{"formula": "barium platinum gold arsenide Ba3PtAu2As3", "sg": "R32, No. 155", "xc": "PET-MAD-S 1.6 (machine-learned potential)", "G_VRH [GPa]": 30.70, "Hill-averaged Young's modulus [GPa]": 77.93, "frequency of the highest optical mode at Γ in the computed cell [cm^-1]": 191.3, "enthalpy of mixing ΔH_mix from the P-6m2 end members BaAuAs and BaPtAs [meV atom⁻¹]": 0.250, "Poisson's ratio (Hill)": 0.269, "polycrystalline longitudinal sound velocity [km s⁻¹]": 3.410}
{"formula": "Pd-Cu-Al compound PdCuAl2", "sg": "P4/mmm, No. 123", "xc": "RPA@r2SCAN", "ΔHf [eV per atom]": -0.6}